First-principles data

ScAl (Pm3̄m, No. 221), Bᵢ, B₂H₆ and H₂ partial pressures of 1 bar each, compound formation neglected
functional: RPBE on rescaled r2SCAN geometries
remark: not checked against measurements; beyond the dilute limit, so only a formal value
base-10 logarithm of the solid solubility of boron at 400 °C in atoms per matrix atom: -0.9
base-10 logarithm of the solid solubility of boron at 800 °C in atoms per matrix atom: 1.5